First-principles data

NbMoB4 [Pmmm] by DFT-LDA → formation enthalpy -0.55 eV per atom
ordered Hf₀.₅Ti₀.₅S₂ [Pc, #7] by PET-MAD-S 1.6 (machine-learned potential) → formation enthalpy -1.50 eV per atom
PNbSe₄ [Cmmm, #65] by r2SCAN meta-GGA → formation enthalpy -0.23 eV per atom
AgInNF [R3m, #160] by PBE+D3(BJ) → formation enthalpy -0.37 eV per atom
Ti₄AlC₂Sn [P6̄m2, #187] by r2SCAN meta-GGA (remark: doubtful: it includes the strain energy of another functional's geometry) → formation enthalpy -0.81 eV per atom
Sn₂Si₄C₅Ge [Pm, #6] by GGA-PBE → formation enthalpy 0.29 eV per atom
TiTaAg₂ [P2/m, #10] by GGA-PBE → formation enthalpy 0.23 eV per atom
Pb₂Rh [I4/mcm, #140] by PET-MAD-S 1.6 (machine-learned potential) → formation enthalpy -0.11 eV per atom
CoPt₂Si₆ [P3̄m1, #164] by GGA-PBEsol → formation enthalpy -0.54 eV per atom
rutile VO₂ by GGA-PBEsol → formation enthalpy -2.44 eV per atom; vs experiment: formation enthalpy -713 kJ/mol (tetragonal)
YRu₂P₂ [I4/mmm, #139] by GGA-PBEsol → formation enthalpy -1.12 eV per atom
LaAgZn [P6̄m2, #187] by DFT-LDA (remark: doubtful: it includes the strain energy of another functional's geometry) → formation enthalpy -0.28 eV per atom